Simulation summary

| Crystal | Symmetry | System | Theory | Remark | Result | expt. |
|---|---|---|---|---|---|---|
| TiMn2Mg | P4/mmm | - | TM | doubtful | D(E) averaged from about 0.2 eV below to about 0.2 eV above EF 0.884 states/eV per atom; avg. Fermi velocity vF 2.475 10⁵ m/s; spin polarization around the Fermi energy -55.11 %; largest atomic spin magnetic moment 2.343 μ_B | - |
| InPu | P4/mmm, tetragonal | - | PBEsol+D3(BJ)-ATM | - | heat of formation -0.23 eV atom⁻¹ | - |
| Lu6CN2 | C2/m | - | DFT-HSE06 | - | D(E) averaged from about 0.2 eV below to about 0.2 eV above EF 0.410 states/eV per atom | - |
| Fe3Rh2PdNi6 | Pmm2 | - | DFT-r2SCAN | - | D(E) averaged from about 0.4 eV below to about 0.4 eV above EF 0.600 states/eV per atom; spin polarization around the Fermi energy -39.65 %; largest atomic spin magnetic moment 3.232 μ_B | - |
| MgTaAu6 | P4/mmm | -2.4% biaxial strain in the (100) plane | DFT-PBEsol | - | D(E) averaged from about 0.2 eV below to about 0.2 eV above EF 0.664 states/eV per atom; strain energy 3.486 meV per atom; average in-plane stress (tensile positive) -1.680 GPa | - |
| CaCdHP | P6_3mc, hexagonal | +2% biaxial strain in the (0001) plane | DD-RSH-CAM | - | theoretical band gap Eg 2.02 eV | - |
| Ni5Si | P-62m, hexagonal | - | RPA@r²SCAN | - | heat of formation -0.23 eV atom⁻¹ | - |
| Na5AgAs2S8 | Pm | -1.5% uniaxial strain along [010] | DFT-PBEsol | doubtful | electron effective mass m* 0.39 m0 | - |
| AlAuSe2 | I-42d, tetragonal | - | mTASK | - | electron effective mass m* 0.15 m0 | - |
| zinc-blende ZnSe | F-43m | +2.4% shear strain between [110] and [001] | DFT-HSE06 | - | theoretical band gap Eg 2.27 eV | unstrained ZnSe (cubic, F-43m): band gap = 2.67 eV (300 K) |
| BiCoO6Sr2 | I4/m, tetragonal | - | PBEsol+SOC | - | net magnetization 0.13 μB per atom | - |
| C10H4F3NO2S | P2_1/c, monoclinic | at 8 GPa | optB88-vdW | - | theoretical band gap Eg 2.57 eV | - |